Formula	Symmetry	Theory	Result
Fe5Ti6	Immm, #71	r2SCAN meta-GGA	unscreened Drude ħω_p 4.23 eV; minimum unscreened plasma energy over polarizations 3.92 eV; lowest-energy plasmon 10.28 eV; αs (opaque sample) 44 %; light transmittance τv of a 10 nm layer 13 %; hyperbolic bandwidth 0.00 eV
Al2Ag2Ca	I4/mmm, #139	r2SCAN meta-GGA	unscreened Drude ħω_p 6.65 eV; minimum unscreened plasma energy over polarizations 5.66 eV; lowest-energy plasmon 11.24 eV; −ε′/ε″ (633 nm) 0.72; αs (opaque sample) 26 %; light transmittance τv of a 10 nm layer 33 %
Au5Mg4Sb	P4/mmm, #123	r2SCAN meta-GGA	unscreened Drude ħω_p 6.36 eV; minimum unscreened plasma energy over polarizations 5.15 eV; lowest-energy plasmon 9.49 eV; −ε′/ε″ (633 nm) 1.3; αs (opaque sample) 19 %; light transmittance τv of a 10 nm layer 21 %
Al5Ir2La	Immm, #71	r2SCAN meta-GGA	unscreened Drude ħω_p 4.82 eV; minimum unscreened plasma energy over polarizations 3.87 eV; lowest-energy plasmon 15.46 eV; −ε′/ε″ (633 nm) 0.28; αs (opaque sample) 40 %; light transmittance τv of a 10 nm layer 29 %
ZnRhNiZr	F-43m, #216	r2SCAN meta-GGA	unscreened Drude ħω_p 4.99 eV; lowest-energy plasmon 8.76 eV; αs (opaque sample) 44 %; light transmittance τv of a 10 nm layer 26 %; mean interband ε″ (800–2500 nm) 26
BaAu2BiSb	P4/nmm	r2SCAN+rVV10	unscreened Drude ħω_p 4.24 eV; minimum unscreened plasma energy over polarizations 2.42 eV; lowest-energy plasmon 11.03 eV; αs (opaque sample) 47 %; light transmittance τv of a 10 nm layer 26 %; hyperbolic bandwidth 0.00 eV
RuTaAs	Pnma, #62	r2SCAN meta-GGA	unscreened Drude ħω_p 1.98 eV; minimum unscreened plasma energy over polarizations 1.58 eV; lowest-energy plasmon 23.06 eV; αs (opaque sample) 44 %; light transmittance τv of a 10 nm layer 16 %; hyperbolic bandwidth 0.00 eV
NiAl6Si2	P-62m	r2SCAN meta-GGA	unscreened Drude ħω_p 5.77 eV; minimum unscreened plasma energy over polarizations 4.86 eV; lowest-energy plasmon 17.27 eV; αs (opaque sample) 31 %; light transmittance τv of a 10 nm layer 8 %; hyperbolic bandwidth 0.00 eV
Au2EuSi2	I4/mmm, #139	r2SCAN meta-GGA	unscreened Drude ħω_p 4.33 eV; minimum unscreened plasma energy over polarizations 4.04 eV; lowest-energy plasmon 14.88 eV; αs (opaque sample) 43 %; light transmittance τv of a 10 nm layer 31 %; hyperbolic bandwidth 0.00 eV
Ca2YAl9	R-3m	r2SCAN meta-GGA	unscreened Drude ħω_p 4.02 eV; minimum unscreened plasma energy over polarizations 3.74 eV; lowest-energy plasmon 13.93 eV; −ε′/ε″ (633 nm) 0.41; αs (opaque sample) 30 %; light transmittance τv of a 10 nm layer 16 %
Hf4AlC2Sb	P-6m2	r2SCAN meta-GGA	unscreened Drude ħω_p 4.25 eV; minimum unscreened plasma energy over polarizations 2.05 eV; lowest-energy plasmon 19.06 eV; −ε′/ε″ (633 nm) 0.16; αs (opaque sample) 43 %; light transmittance τv of a 10 nm layer 30 %
PtNi3	I4/mmm, #139	r2SCAN meta-GGA	unscreened Drude ħω_p 5.97 eV; minimum unscreened plasma energy over polarizations 5.74 eV; −ε′/ε″ (633 nm) 0.60; αs (opaque sample) 27 %; light transmittance τv of a 10 nm layer 17 %; hyperbolic bandwidth 0.00 eV
Cr2MoB4	Immm, #71	r2SCAN meta-GGA	unscreened Drude ħω_p 2.71 eV; lowest-energy plasmon 23.51 eV; −ε′/ε″ (633 nm) 0.20; αs (opaque sample) 40 %; light transmittance τv of a 10 nm layer 23 %; mean interband ε″ (800–2500 nm) 53
CuPt5Si	P4/mmm, #123	r2SCAN meta-GGA	unscreened Drude ħω_p 6.00 eV; lowest-energy plasmon 22.83 eV; −ε′/ε″ (633 nm) 0.47; αs (opaque sample) 31 %; light transmittance τv of a 10 nm layer 23 %; hyperbolic bandwidth 0.00 eV
AlGa2Cu2Sr	Cmcm, #63	r2SCAN meta-GGA	unscreened Drude ħω_p 3.27 eV; minimum unscreened plasma energy over polarizations 2.42 eV; lowest-energy plasmon 13.37 eV; αs (opaque sample) 40 %; light transmittance τv of a 10 nm layer 16 %; hyperbolic bandwidth 0.00 eV
AlNi4La	P-6m2, #187	r2SCAN meta-GGA	unscreened Drude ħω_p 3.51 eV; minimum unscreened plasma energy over polarizations 2.83 eV; lowest-energy plasmon 12.46 eV; −ε′/ε″ (633 nm) 0.28; αs (opaque sample) 38 %; light transmittance τv of a 10 nm layer 25 %